Simulation summary

When ZnHfN$_2$ [No. 156] is calculated with vdW-DF2 (remark: doubtful: it includes the strain energy of another functional's geometry), the energy of formation is -1.23 eV per atom.
We ran HSE06 hybrid DFT on a (11$\bar{2}$0) slab of Sr$_3$NBi [No. 194] (7.2 Å thick layer) and found that its electron affinity is 2.33 eV.